{"formula": "a-InGaZnO4 (cooling rate 3 K/ps)", "case": "In atom (neighbours O at 2.11, 2.12, 2.15, 2.22, 2.24 and 2.42 Å; nearest metal Zn at 2.93 Å; 4.68 Å from the defect) at an O vacancy (charge +1; the missing O was bonded to 1 Ga and 3 Zn; nearest metals Ga at 1.9 Å, Zn at 2.1 Å, Zn at 2.8 Å, Zn at 3.1 Å and Ga at 3.3 Å)", "xc": "DFT-r2SCAN", "remark": "a learned potential made the glass; it may ionize in a larger cell; this form is never the stable one in HSE06", "site-projected s spin magnetisation (PAW sphere) [electrons]": 0.002, "p spin population ρ_p inside the atom's PAW sphere [electrons]": 0.001, "d spin density integrated over the atom's PAW sphere [electrons]": 0.000}